Computed values

BaSr2Fe2O6 (space group I4/mmm) by DFT-PBEsol (remark: not the ground state; without LO-TO splitting) => highest optical phonon frequency at Γ 576 cm-1
Ag₂GeTe₃ (space group Imm2) by DFT-PBEsol (remark: without LO-TO splitting) => highest optical phonon frequency at Γ 220 cm-1
Pt₂Ag₃ (space group R3̄m) by DFT-PBEsol (remark: without LO-TO splitting) => highest optical phonon frequency at Γ 184 cm-1
NbRh₅In₄ (space group P4/mmm) by DFT-PBEsol (remark: without LO-TO splitting) => highest optical phonon frequency at Γ 211 cm-1